zinc-blende-type AlN alloyed with Y at a cation fraction of 16.7%, fully relaxed, single Al40Y8N48 SQS | HSE06 on r²SCAN+rVV10 geometries (remark: not checked against measurements) | VBO vs. wurtzite phase, anion-site alignment 0.04 eV | ΔEc relative to wurtzite (anion-aligned) -0.46 eV